Simulation summary

crystal & space group & case & method & remark & O vacancy migration barrier along the lowest-energy path (HSE06) [eV] \\
\hline
Cd5ZnO6 & C2/m & - & HSE06 (on a learned potential's structures, which DFT didn't relax again where its forces were small, with any size correction from that potential's own relaxations, and in HSE06's lattice) & here with no correction for the supercell's size & 1.14 \\
In2SiO5 & C2/c & ion: O, by: vacancy, directions: 1 & a search for hops corrected in HSE06 (with a learned potential, which alone relaxed some or all structures) & here with no correction for the supercell's size & 0.76 \\
WMoO6 & P21/c & - & a search for hops corrected in HSE06 (with a learned potential, which alone relaxed some or all structures) & here with no correction for the supercell's size & 0.63 \\
orthorhombic ThB4O8 & Pnma, no. 62 & - & HSE06 (on a learned potential's structures, which DFT didn't relax again where its forces were small, with any size correction from that potential's own relaxations, and in HSE06's lattice) & - & 1.00 \\
pyrochlore calcium pyroantimonate & - & ion: O, by: vacancy, directions: 1 & a search for hops corrected in HSE06 (with a learned potential, which alone relaxed some or all structures) & here with no correction for the supercell's size & 4.41 \\
Mg2ThO4 & P4/nmm & ion: O, by: vacancy, directions: 1 & a search for hops corrected in HSE06 (with a learned potential, which alone relaxed some or all structures) & here with no correction for the supercell's size & 0.97 \\
rhombohedral LiMnScWO6 & R3, no. 146 & ion: O, by: vacancy, directions: 1 & HSE06 (on a learned potential's structures, which DFT didn't relax again where its forces were small, with any size correction from that potential's own relaxations, and in HSE06's lattice) & here with no correction for the supercell's size & 0.97 \\
rhombohedral ZnPtO3 & R-3, no. 148 & ion: O, by: vacancy, directions: 1 & a search for hops corrected in HSE06 (with a learned potential, which alone relaxed some or all structures) & here with no correction for the supercell's size & 1.58 \\
layered LiCrO2 & R-3m & ion: O, by: vacancy, directions: 1 & a search for hops corrected in HSE06 (with a learned potential, which alone relaxed some or all structures) & here with no correction for the supercell's size & 1.96 \\
rhombohedral perovskite LaCuO3 & - & ion: O, by: vacancy, directions: 1 & a search for hops corrected in HSE06 (with a learned potential, which alone relaxed some or all structures) & - & 0.68 \\
orthorhombic LaFeO3 & Pnma & ion: O, by: vacancy, directions: 1 & a search for hops corrected in HSE06 (with a learned potential, which alone relaxed some or all structures) & here with no correction for the supercell's size & 0.43 \\
scheelite-type lead molybdate & - & ion: O, by: vacancy, directions: 1 & HSE06 (on a learned potential's structures, which DFT didn't relax again where its forces were small, with any size correction from that potential's own relaxations, and in HSE06's lattice) & here with no correction for the supercell's size & 0.65 \\
cubic magnesium orthotellurate (Mg3TeO6) & Ia-3, no. 206 & ion: O, by: vacancy, directions: 1 & a search for hops corrected in HSE06 (with a learned potential, which alone relaxed some or all structures) & here with no correction for the supercell's size & 1.72 \\
triclinic Li4MoO5 & P-1, no. 2 & ion: O, by: vacancy, directions: 1 & a search for hops corrected in HSE06 (with a learned potential, which alone relaxed some or all structures) & here with no correction for the supercell's size & 1.92 \\
perovskite cadmium titanate & Pnma, no. 62 & ion: O, by: vacancy, directions: 1 & a search for hops corrected in HSE06 (with a learned potential, which alone relaxed some or all structures) & - & 0.38 \\
monoclinic Li5TaO5 & C2/m, no. 12 & - & a search for hops corrected in HSE06 (with a learned potential, which alone relaxed some or all structures) & here with no correction for the supercell's size & 1.02 \\
orthorhombic La2HfO5 & Pnma, no. 62 & ion: O, by: vacancy, directions: 1 & HSE06 (on a learned potential's structures, which DFT didn't relax again where its forces were small, with any size correction from that potential's own relaxations, and in HSE06's lattice) & here with no correction for the supercell's size & 0.82 \\
perovskite gadolinium orthogallate & - & - & a search for hops corrected in HSE06 (with a learned potential, which alone relaxed some or all structures) & here with no correction for the supercell's size & 0.48 \\
monoclinic La2FeGaO6 & P21/c, no. 14 & - & HSE06 (on a learned potential's structures, which DFT didn't relax again where its forces were small, with any size correction from that potential's own relaxations, and in HSE06's lattice) & here with no correction for the supercell's size & 0.42 \\
CeMn2Hf2O8 & C2/m & ion: O, by: vacancy, directions: 1 & HSE06 (on a learned potential's structures, which DFT didn't relax again where its forces were small, with any size correction from that potential's own relaxations, and in HSE06's lattice) & here with no correction for the supercell's size & 0.33 \\
orthorhombic strontium plumbate & Pnma, no. 62 & ion: O, by: vacancy, directions: 1 & a search for hops corrected in HSE06 (with a learned potential, which alone relaxed some or all structures) & - & 0.41 \\
perovskite calcium titanate & Pnma, no. 62 & ion: O, by: vacancy, directions: 1 & a search for hops corrected in HSE06 (with a learned potential, which alone relaxed some or all structures) & here with no correction for the supercell's size & 0.32 \\
trigonal Mn2GeO6 & P-31m, no. 162 & ion: O, by: vacancy, directions: 1 & a search for hops corrected in HSE06 (with a learned potential, which alone relaxed some or all structures) & - & 2.20 \\
Li4ZnWO6 & C2/m & ion: O, by: vacancy, directions: 1 & HSE06 (on a learned potential's structures, which DFT didn't relax again where its forces were small, with any size correction from that potential's own relaxations, and in HSE06's lattice) & here with no correction for the supercell's size & 2.23 \\
La3Sc2Al3O12 & Ia-3d & ion: O, by: vacancy, directions: 1 & HSE06 (on a learned potential's structures, which DFT didn't relax again where its forces were small, with any size correction from that potential's own relaxations, and in HSE06's lattice) & here with no correction for the supercell's size & 1.24 \\
rhombohedral cobalt titanate (CoTiO3) & R-3, no. 148 & - & a search for hops corrected in HSE06 (with a learned potential, which alone relaxed some or all structures) & - & 0.82 \\